Simulation summary

| crystal | symmetry | case | functional | remark | result |
|---|---|---|---|---|---|
| K2WAgBr6 | Fm-3m | pressurized to 2 GPa | PBE | - | density of states within about 0.2 eV of the Fermi energy 1.117 states/eV per atom |
| MoMnO4 | Cmmm | - | PBE | - | density of states within about 0.2 eV of the Fermi energy 0.610 states/eV per atom; spin polarization near the Fermi level -13.22 %; largest atomic spin magnetic moment 2.756 μB |
| Ni4GeSi3 | Pm | - | PW91 | - | density of states within about 0.2 eV of the Fermi energy 0.275 states/eV per atom |
| In | Im-3m | - | PW91 | - | density of states within about 0.2 eV of the Fermi energy 0.458 states/eV per atom; average Fermi velocity 15.17 10⁵ m/s |
| NbTi3Si2Ge2 | Pmmm | - | PBEsol | doubtful: the k-mesh, or the interpolation on it, may be too coarse | density of states within about 0.2 eV of the Fermi energy 0.613 states/eV per atom |
| HfNb4N5 | I4/mmm | pressurized to 12 GPa | PBEsol | - | density of states within about 0.2 eV of the Fermi energy 0.365 states/eV per atom |
| FeNbSe4 | P2/m | - | rev-vdW-DF2 | - | density of states within about 0.2 eV of the Fermi energy 0.548 states/eV per atom; spin polarization near the Fermi level -46.54 %; largest atomic spin magnetic moment 0.843 μB |
| RuNiAl2 | P4/mmm | -1.5% uniaxial deformation along [100] | PBE | - | density of states within about 0.2 eV of the Fermi energy 0.348 states/eV per atom; average Fermi velocity 5.316 10⁵ m/s |
| Ti4WC5 | R-3m | (0001) biaxial strain, ε_∥ = +1.6%, ε_⊥ = 0 | LDA | - | density of states within about 0.2 eV of the Fermi energy 0.276 states/eV per atom |
| Cu5AuSn2 | Amm2 | - | LDA | - | density of states within about 0.2 eV of the Fermi energy 0.257 states/eV per atom |
| Pt4SiGe3 | Pm | - | optB88-vdW | - | density of states within about 0.2 eV of the Fermi energy 0.264 states/eV per atom |
| Ti2NbTaSi4 | Pmmm | (010) plane strained biaxially by -1.6% | WC | doubtful: the k-mesh, or the interpolation on it, may be too coarse | density of states within about 0.2 eV of the Fermi energy 0.529 states/eV per atom |